PBEsol+DMFT gives the point defect Pt_Fe (site 2 of 3) in tetragonal Fe7Ni (P4/mmm, no. 123) (substitution level 1/28) a largest lasting magnetic moment of any d shell in the paramagnetic regime of 1.118 μ_B and a largest instantaneous d-shell moment m_inst of 2.099 μ_B.